chalcopyrite LiGaTe2 (I-42d); G0W0 from r2SCAN; calculated G0W0 band gap 2.96 eV [lab value: band gap 2.31 eV (chalcopyrite)]